Simulation summary

hybrid DFT (HSE06) run on 4H-silicon carbide (#186), defect pair of a Si-on-C antisite and an Al dopant on a Si site (SiC–AlSi) finished: binding energy (energy released on pairing) for E_F = E_v + E_g/2 = -0.41 eV, binding energy (energy released on pairing) for n-type limit, E_F = E_c = -0.41 eV, binding energy (energy released on pairing) for neutral defects = 0.87 eV